First-principles data

With harmonic transition-state theory on r2SCAN+rVV10//rev-vdW-DF2, we obtain for the formation of 2 H* from surface-bound H2 on the (111) facet of Ir with CO already adsorbed at an areal density of 7.8 nm⁻² (1.03 nm² surface supercell) (remark: the same calculation in rev-vdW-DF2 missed its lab check on clean surfaces' barriers; DFT didn't follow the whole path) a decadic logarithm of the forward rate coefficient in s⁻¹ at 200 °C of 10.5, a decadic logarithm of the forward rate coefficient in s⁻¹ at 300 °C of 10.6, a decadic logarithm of the forward rate coefficient in s⁻¹ at 400 °C of 10.7, a log10 of the reverse rate constant in s⁻¹ at 300 °C, per site at unit coverages of 5.4 and a log10 of the reactive uptake coefficient at 300 °C, excluding site blocking by the layer of -1.6.